Simulation summary

NaCeCuCl6 (C2/c) by r²SCAN+rVV10 -> field gradient Vzz (Na) -0.51 ×10²¹ V/m², field gradient's asymmetry (Na) 0.26, quadrupole coupling size (Na) 1.29 MHz, highest NQR line (Na) 0.653 MHz, field gradient Vzz (Cu) -11.9 ×10²¹ V/m², field gradient's asymmetry (Cu) 0.05
Y2Ni3P (Fmmm) by r²SCAN -> field gradient Vzz (P) 0.10 ×10²¹ V/m², field gradient's asymmetry (P) 0.53
TaRh2Pd (P4/mmm) by r²SCAN -> field gradient Vzz (Pd) -4.00 ×10²¹ V/m², field gradient's asymmetry (Pd) 0.00, quadrupole coupling size (Pd) 63.8 MHz, highest NQR line (Pd) 19.1 MHz
RbSrVF6 (Imma) by r²SCAN+U -> field gradient Vzz (Rb) 3.81 ×10²¹ V/m², field gradient's asymmetry (Rb) 0.32, quadrupole coupling size (Rb) 12.3 MHz, highest NQR line (Rb) 6.24 MHz, field gradient Vzz (Sr) -7.72 ×10²¹ V/m², field gradient's asymmetry (Sr) 0.82
YScMg (I4mm) by r²SCAN -> field gradient Vzz (Y) -1.58 ×10²¹ V/m², field gradient's asymmetry (Y) 0.00, field gradient Vzz (Sc) 0.29 ×10²¹ V/m², field gradient's asymmetry (Sc) 0.00, quadrupole coupling size (Sc) 1.55 MHz, highest NQR line (Sc) 0.333 MHz
CrVO4-type InPO4 (Cmcm) by r²SCAN -> field gradient Vzz (In) -11.5 ×10²¹ V/m², field gradient's asymmetry (In) 0.56, quadrupole coupling size (In) 214 MHz, highest NQR line (In) 34.7 MHz, field gradient Vzz (P) -1.79 ×10²¹ V/m², field gradient's asymmetry (P) 0.54
C13H19NO4S (P21) by r²SCAN+rVV10 -> field gradient Vzz (N) -11.8 ×10²¹ V/m², field gradient's asymmetry (N) 0.17, quadrupole coupling size (N) 5.85 MHz, highest NQR line (N) 4.64 MHz, field gradient Vzz (S) 4.62 ×10²¹ V/m², field gradient's asymmetry (S) 0.44
SrPdZn (P-6m2) by r²SCAN -> field gradient Vzz (Sr) -3.19 ×10²¹ V/m², field gradient's asymmetry (Sr) 0.00, quadrupole coupling size (Sr) 23.5 MHz, highest NQR line (Sr) 3.92 MHz, field gradient Vzz (Pd) 4.41 ×10²¹ V/m², field gradient's asymmetry (Pd) 0.00
TlCu2ICl2 (P21/m) by r²SCAN+rVV10 -> field gradient Vzz (Tl) -2.90 ×10²¹ V/m², field gradient's asymmetry (Tl) 0.70, field gradient Vzz (Cu) 2.41 ×10²¹ V/m², field gradient's asymmetry (Cu) 0.49, quadrupole coupling size (Cu) 12.8 MHz, highest NQR line (Cu) 6.66 MHz
Na2CO3·10H2O (Cc) by r²SCAN+rVV10 -> field gradient Vzz (C) 3.05 ×10²¹ V/m², field gradient's asymmetry (C) 0.10
La4Mg3Co2 (P2/m) by r²SCAN -> field gradient Vzz (Co) 3.91 ×10²¹ V/m², field gradient's asymmetry (Co) 0.11, quadrupole coupling size (Co) 39.7 MHz, highest NQR line (Co) 8.49 MHz
C7H5BF2O3 (P21/c) by r²SCAN+rVV10 -> field gradient Vzz (B) 2.96 ×10²¹ V/m², field gradient's asymmetry (B) 0.15, quadrupole coupling size (B) 2.90 MHz, highest NQR line (B) 1.46 MHz
MgNiGe2O6 (C2/c) by r²SCAN+U -> field gradient Vzz (Mg) -1.43 ×10²¹ V/m², field gradient's asymmetry (Mg) 0.31, quadrupole coupling size (Mg) 6.86 MHz, highest NQR line (Mg) 2.02 MHz, field gradient Vzz (Ni) -0.75 ×10²¹ V/m², field gradient's asymmetry (Ni) 0.20
Sc4PdPt2Zn (R-3m) by r²SCAN -> field gradient Vzz (Pd) -0.23 ×10²¹ V/m², field gradient's asymmetry (Pd) 0.00, quadrupole coupling size (Pd) 3.73 MHz, highest NQR line (Pd) 1.12 MHz, field gradient Vzz (Zn) -0.22 ×10²¹ V/m², field gradient's asymmetry (Zn) 0.00
Ba2SrMg3 (P4/mmm) by r²SCAN -> field gradient Vzz (Ba) -1.55 ×10²¹ V/m², field gradient's asymmetry (Ba) 0.00, quadrupole coupling size (Ba) 8.83 MHz, highest NQR line (Ba) 4.42 MHz, field gradient Vzz (Sr) 1.56 ×10²¹ V/m², field gradient's asymmetry (Sr) 0.00
Y4Co4Ga (C2/m) by r²SCAN -> field gradient Vzz (Ga) 7.54 ×10²¹ V/m², field gradient's asymmetry (Ga) 0.87, quadrupole coupling size (Ga) 31.2 MHz, highest NQR line (Ga) 17.4 MHz